Calculated properties

Compound  Space group  Theory  Average of the 6 shortest interatomic distances from the K site [Å]
KCuO2  C2/m, No. 12  DFT-PBEsol  2.669